Calculated properties

SiSn in F-43m; optB88-vdW; ΔHf 0.2 eV per atom
trigonal indium gallium nitride (InGaN2) in P3m1; PBE+D3(BJ); ΔHf -0.2 eV per atom
orthorhombic hafnium zirconium titanium oxide (Hf2ZrTiO8) in Pmm2; revPBE (remark: doubtful: it includes the strain energy of another functional's geometry); ΔHf -3.0 eV per atom
bismuth telluride (Bi2Te3), sheet; GGA-PBEsol; ΔHf -0.2 eV per atom